- Na4Ni7(PO4)6 (space group No. 8): r²SCAN+U Ni 3d electron count per atom (filled states) 8.2, mean energy of the filled nickel 3d states measured from the valence band edge -2.52 eV, P 3p electron count per atom (filled states) 1.0, mean energy of the filled phosphorus 3p states measured from the valence band edge -5.63 eV, O 2p electron count per atom (filled states) 5.1, mean energy of the filled oxygen 2p states measured from the valence band edge -3.41 eV
- Cu2Nb8O21 (space group No. 12): r²SCAN bulk-to-shear modulus ratio 2.59, longitudinal wave velocity 7.62 km/s, transverse speed of sound 3.85 km/s, mean sound speed 4.31 km/s, Debye characteristic temperature 577 K, minimum lattice contribution to the thermal conductivity 1.7 W/m·K
- NbNi5Pt2 (space group No. 55): r²SCAN mean atomic volume 13 Å³/atom
- BaMgHgF6 (space group No. 74): r²SCAN mean atomic volume 15 Å³/atom
- SmTbGeCl2 (space group P3m1): r²SCAN+rVV10 (remark: 4f levels left out) distance to the convex hull 2 meV per atom, calculated density 5.60 g/cm^3
- CeSCl (space group P21/c): r²SCAN+rVV10 shifted to the HSE06 gap direct absorption onset at α = 1 μm⁻¹ 3.42 eV, calculated optical absorption onset relative to E_g 0.01 eV, direct absorption onset at α = 10 μm⁻¹ 3.50 eV, coefficient of direct absorption for 589 nm light 0.00 per μm, photovoltaic efficiency limit of a 0.5 μm film from direct optical transitions 1.5 %
- V12AuGe3 (space group No. 47): r²SCAN mean atomic volume 14 Å³/atom
- MgZr3P4 (space group No. 13): r²SCAN σ_abs/V for a small spherical nanoparticle in water at λ = 400–700 nm 14 μm²/μm³, σ_abs/V for a small spherical nanoparticle in water at λ = 700–1350 nm 10 μm²/μm³
- GaV3O8 (space group Cm): HSE06 calculated energy band gap 1.8 eV
- Fe3Ir (space group No. 166): r²SCAN Fe 3d electron count per atom (filled states) 6.7, DOS-weighted average of E − E_F over occupied Fe 3d states -2.86 eV, Ir 5d electron count per atom (filled states) 8.1, DOS-weighted average of E − E_F over occupied Ir 5d states -3.59 eV
- C14H18Cl2N2S2 (space group P21/c): HSE06 calculated direct band gap 3.25 eV, bandgap calculated with spin–orbit coupling (SOC) 3.19 eV
- CuGeO3 (space group No. 55): r²SCAN shifted to the HSE06 gap n_a(589 nm) 1.78, refractive index n_b at 589 nm 1.87, index of refraction along c at a wavelength of 589 nm 1.95
- NiRhCu (space group No. 156): r²SCAN net spin moment 0.4 μ_B/atom
- Ti2CrCoPt2Al2 (space group No. 115): r²SCAN shear modulus 96.1 GPa, elastic modulus (E) 246 GPa, negative ratio of transverse to axial strain 0.28, calculated density 9.69 g/cm^3, bulk modulus B 188 GPa, universal anisotropy index A^U 0.38
- Sr3Ag3Au8 (space group No. 71): r²SCAN formation energy per atom -0.5 eV/atom
- CTAS (Ca3Al3TaSi2O14): r²SCAN B_0 114 GPa
- Zr3GeC (space group No. 63): r²SCAN ρλ along the worst axis 25.3 ×10⁻¹⁶ Ω m²
- NaFe4Mo5O20 (space group No. 2): r²SCAN+U formation energy per atom -1.9 eV/atom
- MnPd2Ag (space group No. 123): r²SCAN real part of the dielectric function at 633 nm 2.2, dielectric loss factor ε″ at 633 nm wavelength 27
- GaHfTa2N2 (space group No. 194): r²SCAN ε_2^inter(3 eV) 15, ε_2^inter(5 eV) 6.2
- La2Rh2O7 (space group No. 227): r²SCAN average atomic basin volume of lanthanum from Bader analysis 17.4 Å3, average atomic basin volume of rhodium from Bader analysis 11.5 Å3, average atomic basin volume of oxygen from Bader analysis 12.2 Å3
- LaCoAl (space group No. 62): r²SCAN NN Co–Al separation 2.48 Å, NN La–Co separation 2.88 Å
- Sc3RuPt2Ge3 (space group No. 38): r²SCAN σ_abs/V for a small spherical nanoparticle in water at λ = 400–700 nm 14 μm²/μm³, σ_abs/V for a small spherical nanoparticle in water at λ = 700–1350 nm 5.8 μm²/μm³
- LaCe2Pd2Cu2Si4 (space group No. 71): r²SCAN plasma frequency ω_p 2.49 eV, root-mean-square Fermi velocity 2.41 ×10⁵ m/s, ρ_0 × λ 21.7 ×10⁻¹⁶ Ω m², plasma frequency along the direction where it is lowest 2.33 eV, Drude plasma energy (maximum over directions) 2.58 eV, ρ × λ (best axis) 19.6 ×10⁻¹⁶ Ω m²
- Ba3Ag3Ga (space group No. 12): r²SCAN plasma frequency ω_p 2.20 eV, root-mean-square Fermi velocity 3.05 ×10⁵ m/s, ρ_0 × λ 34.0 ×10⁻¹⁶ Ω m², plasma frequency along the direction where it is lowest 1.56 eV, Drude plasma energy (maximum over directions) 2.64 eV, ρ × λ (best axis) 26.1 ×10⁻¹⁶ Ω m²
- TlDyCdCl6 (space group No. 163): r²SCAN+rVV10 average electron effective mass 0.77 m0
- Ti6Rh5Zn (space group C2/m): r²SCAN ρλ along the worst axis 28.5 ×10⁻¹⁶ Ω m²
- NiGe(BO3)2 (space group No. 148): r²SCAN+U calculated direct band gap deformation potential ∂E_g,dir/∂ln V -4.31 eV, fractional change in magnetic moment per fractional change in volume -0.03, bulk modulus B 185 GPa
- Ca2YSbO6 (space group No. 146): r²SCAN energy separation between the two highest valence bands 0.02 eV
- LiBa2As2 (space group C2/m): r²SCAN+rVV10 average electron effective mass 0.56 m0
- Cs4CaSn3Cl12 (space group No. 229): r²SCAN+rVV10 mean energy of the filled chlorine 3p states measured from the valence band edge -3.72 eV
- Ba3P3I2 (space group No. 62): r²SCAN+rVV10 B_0 32 GPa